Calculated properties

When hydrolytic cleavage of the Si-C linkage of Si(OH)3-CF3 by H3O⁺(aq) (cluster model, low-k film as deposited or plasma-treated) (3 further explicit waters, etchant at 1 mol/L, associative path) is calculated with r²SCAN-D4/SMD//B3LYP-D4 (remark: this method missed its lab check; probably too high, as the hydronium must stay beside the bond), the largest free energy barrier at 25 °C measured from the reactants or any preceding minimum is 144.6 kJ mol⁻¹ and the log10 of the reaction rate per bond in 1/s from the Eyring equation at 25 °C with 1 M etchant is -12.5.

We ran DD-RSH-CAM on Al-site Ca in ordered Ga0.5Al0.5Sb [#115] (an ordered alloy) and found that its nearest-neighbour Ca–Sb distance, charge state 0 is 2.92 Å, its distance of the Ca atom from the lattice site, charge 0 is 2.23 Å, its nearest-neighbour Ca–Sb distance, charge state -1 is 2.94 Å and its distance of the Ca atom from the lattice site, charge -1 is 2.26 Å.

We ran HSE on F on O's site next to Zn on Ga's site in beta-Ga2O3 [C2/m] (in its lowest form at each charge) (remark: not checked against measurements) and found that its ΔEf (q = 0) at a hydrostatic volume change ΔV/V0 = -1.5% is 52 meV, its ΔEf (q = 0) at a hydrostatic volume change ΔV/V0 = +1.5% is -53 meV, its strain-induced shift in formation energy under -2% in-plane biaxial strain on (001), charge state q = 0 is 91 meV, its strain-induced shift in formation energy under +2% in-plane biaxial strain on (001), charge state q = 0 is -101 meV, its ΔEf (q = 0) at -1% strain under uniaxial stress along [100] is 0 meV and its ΔEf (q = 0) at +1% strain under uniaxial stress along [100] is 0 meV.

When the aqueous oxidation of the Si-H bond of Si(SiH3)3-H (a cluster model of silicon) by HO2⁻ (2 further explicit waters, etchant at 1 mol/L, multistep oxidation) is calculated with ωB97M-V/SMD//B3LYP-D4 (remark: this method missed its lab check; the change with temperature is unreliable; probably too high, as this functional overestimates saddles with a long O-O bond), the largest free energy barrier at 80 °C measured from the reactants or any preceding minimum is 108.1 kJ mol⁻¹ and the log10 of the reaction rate per bond in 1/s from the Eyring equation at 80 °C with 1 M etchant is -3.1.

We ran r²SCAN+rVV10 on r²SCAN geometries on an interstitial Co atom in amorphous hydrogenated silicon carbonitride, a-SiCN:H, containing 21 at.% H (charge +1, Fermi level at mid-gap, mean over cells' lowest sites) (remark: not checked against measurements; the glass is a bond-switching model; the guest binds to a flaw of the glass in some cells; the glass settled further in some cells) and found that its incorporation energy with respect to bulk Co is 0.83 eV and its solution energy relative to an isolated Co atom is -4.07 eV.

We ran r²SCAN+rVV10 on AbC/BcA-stacked SnSSe over ZrSe2 (S, Sn and Se planes from the bottom up) (sites lettered from the bottom, anions in capitals, strained to a common lattice) (remark: not checked against measurements) and found that its energy of the valence band top at the Gamma point measured from the vacuum level above is -5.702 eV, its projected weight of the highest-energy valence band state on layer 1 from the bottom is 100 %, its projected weight of the highest-energy valence band state on layer 2 from the bottom is 0.00 %, its energy of the conduction band bottom at M with the top-side vacuum level set to zero is -5.184 eV, its share of the CBM partial charge density in layer 1 from the bottom is 23 % and its share of the CBM partial charge density in layer 2 from the bottom is 77 %.

We ran r²SCAN on Ge on Al's site in α-Al2O3 [R-3c] (net spin 1 μB at charge -2 and 0 μB at charge -3) (remark: one charge is never the lowest (negative U); such values missed their lab check) and found that its Franck–Condon shift dFC in charge state -2, from the geometry of charge state -3 is 1.59 eV, its electron–phonon coupling strength (Huang–Rhys factor) in charge state -2, from the geometry of charge state -3 is 35, its effective harmonic phonon energy of the q = -2 potential energy curve in the -2/-3 configuration coordinate diagram is 38 meV, its Franck–Condon shift dFC in charge state -3, from the geometry of charge state -2 is 1.51 eV, its electron–phonon coupling strength (Huang–Rhys factor) in charge state -3, from the geometry of charge state -2 is 32 and its effective harmonic phonon energy of the q = -3 potential energy curve in the -2/-3 configuration coordinate diagram is 40 meV.

We ran HSE on an N vacancy with added O near the interface of Si3N4 on the polar faces of GaN (1.4 Å into the amorphous Si3N4 from interface 2, the N face, (000-1), of GaN against Si3N4) (remark: one site in one model; a metastable level; this method missed its lab check) and found that its Et − Ev (0/-1), GaN is 1.39 eV.

When the band of the symmetric N-H stretch of NH2 bonded to Hf and Si (one mode per cell) at the reacting site after the step N-Hf(NH2)(NMe2)2* + NH3 → N-Hf(NH2)2(NMe2)* + HNMe2 (earlier: Hf(NMe2)4 binds at N-H and loses NMe2 as HNMe2, then NH3 replaces the grafted group's NMe2 with NH2, releasing HNMe2) on β-Si3N4(0001) with 6.0 NH2 and 6.0 NH per nm² (1.5 nm² cell) is calculated with rev-vdW-DF2 (remark: such values missed their lab check in r2SCAN+rVV10; the product may have lower forms), the ν̃_harm is 3353 cm^-1.

When the reaction MoCp2Cl2* → MoCp2Cl* + Cl* on Mo(110) precovered with 5.7 CH3 per nm² (1.75 nm² cell) is calculated with harmonic transition-state theory on RPBE//rev-vdW-DF2 (remark: any barrier to entering the layer is left out; may be too fast, as any rise to the separated fragments isn't counted), the log10 of the reactive sticking probability at 300 °C, assuming no blocking by the layer is -20.4.

We ran LAK on r²SCAN geometries on an O atom (bonded to 1 Ga and 3 Zn; 3.80 Å from the defect) at an O vacancy (charge +2; the missing O was bonded to 2 In and 2 Zn; nearest metals Zn at 2.1 Å, In at 2.2 Å, In at 2.3 Å, Zn at 2.4 Å and Zn at 3.2 Å) in amorphous In-Ga-Zn oxide (In:Ga:Zn = 5:1:6) (remark: such values missed their lab check; a learned potential made the glass) and found that its C_Q (e²qQ/h) of ¹⁷O is -3.21 MHz.

We ran HSE06 on r²SCAN+rVV10 geometries on cubic (B1) Al0.75Sc0.25N with 8.33% cation-site Si and 8.33% anion-site C substitution (stress-free, one quasi-random Al32Sc12Si4C4N44 cell) (remark: this method missed its lab check) and found that its calculated energy gap (counting any defect levels) is 2.70 eV.

When the reaction BH3* → BH2* + H* on Rh(111) precovered with 11.9 F per nm² (1.01 nm² cell) is calculated with optB88-vdW//rev-vdW-DF2 (remark: the same calculation in rev-vdW-DF2 missed its lab check on clean surfaces' barriers), the forward barrier Ea,fwd, referenced to the adsorbed reactant is 0.37 eV, the ETS − E(separately adsorbed products) is 0.14 eV and the ΔEa,app (covered − clean), with gas-phase reference states is 1.85 eV.

We ran r²SCAN on a free-standing 0.44 nm diameter [100] nanowire of HfN [Fm-3m] (6 atoms per repeat, as Hf3N3, 300 K, current along the wire) (remark: not checked against measurements; magnetic here, unlike the bulk, perhaps spuriously; another spin state competes) and found that its ballistic conductance at -0.2 eV relative to the Fermi level is 1.00 G₀, its ballistic conductance at -0.1 eV relative to the Fermi level is 1.04 G₀, its ballistic conductance at +0.1 eV relative to the Fermi level is 1.52 G₀ and its ballistic conductance at +0.2 eV relative to the Fermi level is 1.86 G₀.

We ran r²SCAN molecular dynamics on the recoil ejection of F from the surface of α-cristobalite SiO2(101) with 4.9 single silanols per nm², then modified (added HF: 0.6 per nm²) (kick along the outward normal to the F atom, which has 1 F-Si bond to the surface and lies 1.62 Å below the highest atom, 1.63 nm² cell at 0 K, one trajectory after a recoil of 8.628 eV) and found that its backward pull on the F atom 63.34 fs into the trajectory is 0.60 eV/Å, its backward pull on the F atom 76.84 fs into the trajectory is 0.37 eV/Å, its backward pull on the F atom 91.84 fs into the trajectory is 0.24 eV/Å, its backward pull on the F atom 106.84 fs into the trajectory is 0.15 eV/Å and its backward pull on the F atom 123.34 fs into the trajectory is 0.12 eV/Å.

When the exit-channel complex of the gas-phase RuOF4 + AlI3 → RuOF3I + AlFI2 ligand exchange (singlet) is calculated with PW6B95-D3(BJ)//ωB97X-D3(BJ) (remark: not checked against measurements), the 298 K enthalpy referenced to the isolated reactants is -223.9 kJ mol⁻¹.

We ran PBE0-D3(BJ)//ωB97X-D3(BJ) on gaseous IrF4I2 (remark: the doublet is spin-contaminated, so the true gap may be twice this; a species has a lower, rearranged form; strong spin-orbit coupling is left out) and found that its energy of the doublet relative to the quartet is 18.5 kJ mol⁻¹.

When an In atom (with a share of the trapped electrons; neighbours O at 2.09, 2.20 and 2.21 Å; nearest metal In at 2.80 Å; 2.71 Å from the defect) at interstitial H (charge -1; as a hydroxyl; nearest metals Ga at 2.3 Å, Ga at 2.6 Å, In at 2.7 Å, Ga at 2.8 Å and Ga at 3.1 Å) in a-InGaO (In:Ga = 1:5) is calculated with r²SCAN ΔSCF (remark: not checked against measurements; a learned potential made the glass; metals trap two of the electrons, and in HSE06 such forms are almost never as stable as charge +1; without the cell's charged background, about 0.2 eV higher per unit of positive charge), the indium 3d core-level binding energy minus its mean value in the film without defects is -0.59 eV.

When the N PKA in boron nitride [#216] (bonded to 4 B, 184-atom cell at 0 K, kicked along [0.32 -0.48 1], 26° from pointing at a bonded neighbour, on a line that passes 0.6 Å from the N atom 4.4 Å ahead) is calculated with r²SCAN molecular dynamics (remark: not checked against measurements), the E_stored (relaxed defects, E_PKA = 56.3 eV) is 15.37 eV and the E_stored (relaxed defects, E_PKA = 61.6 eV) is 15.37 eV.

We ran HSE06 on r²SCAN geometries on an O atom (bonded to 1 Ga and 2 Zn; 3.15 Å from the defect) at an O vacancy holding one H (charge -1; as H on metal; the missing O was bonded to 1 Ga and 3 Zn; nearest metals Zn at 1.7 Å, Zn at 1.9 Å, Ga at 2.2 Å, Zn at 2.6 Å and Ga at 3.2 Å) in amorphous Ga-Zn oxide (Ga:Zn = 1:1) (remark: such values missed their lab check; a learned potential made the glass; metals trap two of the electrons) and found that its C_Q (e²qQ/h) of ¹⁷O is 4.88 MHz.

When a Si dangling bond (backed by three Si, a centre of the Pb family) near the interface of SiO2 on biaxially strained Si0.75Ge0.25(110) (in-plane lattice constant of Si) (0.9 Å into the Si0.75Ge0.25 from interface 1, total charge +1, reaction: Si-H → bare Si + H in a nearby bond) is calculated with r²SCAN (remark: one path at one site in one model; only H's modes are counted; the same calculation in HSE06 missed its lab check), the zero-point energy correction to the forward activation energy, with hydrogen is -0.062 eV, the ZPE correction to the forward barrier (D) is -0.044 eV, the ΔE_ZPE,rev (H) is -0.064 eV, the ZPE correction to the reverse activation energy (D) is -0.045 eV, the ZPE correction to the reaction energy (H) is 0.002 eV and the reaction ZPE change, products minus reactants, with D is 0.001 eV.

When an In atom (bonded to 5 O; 2.55 Å from the defect) at interstitial H (charge +1; as a hydroxyl; nearest metals Ga at 2.4 Å, Ga at 2.5 Å, In at 2.6 Å, In at 2.6 Å and In at 2.7 Å) in a-InGaO (In:Ga = 1:1) is calculated with HSE06 on r²SCAN geometries (remark: such values missed their lab check, which had only other elements; a learned potential made the glass), the ¹¹⁵In nuclear quadrupole coupling constant (C_Q) is 328 MHz.

When an O atom (bonded to 1 In, 2 Ga and 1 Zn; to 1 In and 2 Ga without the defect; 3.55 Å from the defect) at an O vacancy holding one H (charge +1; as H on metal; the missing O was bonded to 2 Ga and 1 Zn; nearest metals Ga at 1.7 Å, Zn at 2.2 Å, Ga at 2.2 Å, Zn at 2.8 Å and Ga at 3.2 Å) in amorphous multicomponent oxide with In, Ga and Zn cations in a mole ratio of 2:3:1 is calculated with LAK on r²SCAN geometries (remark: such values missed their lab check; a learned potential made the glass; includes a lasting rearrangement of the glass), the C_Q (e²qQ/h) of ¹⁷O is 3.16 MHz.

When the reaction Zr(CH3O)(MeCp)2(CH3)(g) + 3 Al(CH3)3(g) → ZrAl3(s) + 7/3 cyclo[C(CH2)CHCHCHCH](g) + CO(g) + 1/2 H2(g) + 8 CH4(g) is calculated with r²SCAN+rVV10//rev-vdW-DF2 (remark: this method missed its lab check, putting depositions too far uphill), the electronic contribution to the reaction energy is 2.32 eV, the reaction free energy at 200 °C with each gas at 1 bar is -1.99 eV, the reaction free energy at 300 °C with each gas at 1 bar is -2.81 eV and the reaction free energy at 400 °C with each gas at 1 bar is -3.62 eV.

We ran r²SCAN on P-4m2 GaAlAs2 doped with 1.4×10²¹ cm⁻³ Se (6.25% of the As sites) (ordered alloy, periodic array of neutral dopants, at the undoped r2SCAN lattice, no spin-orbit coupling) (remark: not checked against measurements) and found that its Fermi velocity relative to that of the undoped band, corrected for supercell zone folding is 0.97, its fraction of spectral weight remaining in the unfolded band at the Fermi surface (FS) is 95 %, its projection of the band onto Se atoms at the Fermi surface is 4.3 % and its projected weight of the undoped band on the atom to be replaced, at the Fermi surface is 2.5 %.

We ran harmonic transition-state theory on r²SCAN+rVV10//rev-vdW-DF2 on the reaction AlH(CH3)2* → AlH(CH3)* + CH3* on Al-terminated RuAl(100) precovered with 2.5 (EtCp) per nm² (1.61 nm² cell) (remark: the same calculation in rev-vdW-DF2 missed its lab check on clean surfaces' barriers; the barrier may be too high, as the path starts above the reactants' lowest state; the layer rearranges into a higher form than its reference, and a lower one may exist; the search may have missed a lower arrangement of the layer; the barrier may be too low, as DFT didn't follow the whole path) and found that its log10 of the reactive sticking probability at 300 °C, assuming no blocking by the layer is -11.6.

We ran rev-vdW-DF2 on r²SCAN+rVV10 geometries on one Ne atom in a-GeS2 (at one cell's bottleneck, centred 2.5 Å from the nearest atom of the undisturbed glass, closest contact Ne to S 2.80 Å) (remark: not checked against measurements; a learned potential made the glass; the top is approximate, as no saddle converged) and found that its energy barrier for permeation from the gas phase to the highest saddle point on the most favourable path through the glass is 0.40 eV and its ETS − E_min for diffusion (TS: highest point of the easiest path through the glass, min: lowest-energy site) is 0.48 eV.

We ran harmonic transition-state theory on r²SCAN+rVV10//rev-vdW-DF2 on SiClI* → SiI* + Cl* on the Ni/Si-terminated NiSi(010) surface (lattice parameters b < a < c) (remark: the same calculation in rev-vdW-DF2 missed its lab check on barriers) and found that its log10 of the rate constant of the forward reaction in s⁻¹ at 200 °C is 4.8, its log10 of the rate constant of the forward reaction in s⁻¹ at 300 °C is 6.2, its log10 of the rate constant of the forward reaction in s⁻¹ at 400 °C is 7.1 and its log10 of the reverse rate constant in s⁻¹ at 300 °C, per site at unit coverages is 4.6.

When a recoiling P atom in GaP [F-43m] (bonded to 4 Ga, 144-atom cell at 0 K, kicked about 3° off [110], 33° from pointing at a bonded neighbour, on a line that passes 0.2 Å from the P atom 3.9 Å ahead) is calculated with r²SCAN molecular dynamics (remark: not checked against measurements), the threshold displacement energy for any permanent damage is 15.0 eV and the minimum recoil energy to create a vacancy–interstitial pair of either the recoiling atom or another atom is 18.0 eV.

We ran HSE06-D3(BJ)//r²SCAN+rVV10 on the etch step (*Ge)2(*SiH)Ge• + SF4(g) → (*Ge)2(*SiH)GeF + SF3(g) (the dangling bond taking F from SF4) on Si0.5Ge0.5(100)-2×1 with one H saturating the dangling bond of each dimer atom (1.22 nm² cell) (remark: its k-points omit Γ, so the gap may be too wide; one random arrangement of the alloy) and found that its calculated thin-slab energy gap before the reaction step, taking surface states into account is 1.24 eV, its E_HOMO − E_vac of the slab before reaction is -5.15 eV, its E_LUMO − E_vac of the slab before reaction is -3.92 eV and its calculated thin-slab bandgap (transition state, surface states included) is 1.32 eV.

We ran HSE on the Mg-Ti pair (Mg_Hf–Ti_Hf) in m-hafnium(IV) oxide (charge -1, spin 1/2, about C1 symmetry, nucleus: Hf with 7 O at 2.05 to 2.23 Å, 2.23 Å from the atom with the most spin) (remark: this charge is never the stable one) and found that its site spin magnetisation (Voronoi-cell integration) is -0.012 electrons, its local p-channel spin population (PAW-sphere projection) is -0.001 electrons and its Nd↑ − Nd↓ in the atom's PAW sphere is -0.012 electrons.

We ran r²SCAN on dititanium nitride [#136] (anti-rutile-type structure, in tension along [100], other stresses relaxed) and found that its true stress in tension at 15% strain is 24.7 GPa, its true stress in tension at 17.5% strain is 26.8 GPa, its true stress in tension at 20% strain is 28.2 GPa, its true stress in tension at 22.5% strain is 29.1 GPa, its true stress in tension at 25% strain is 29.8 GPa and its true stress in tension at 27.5% strain is 30.0 GPa.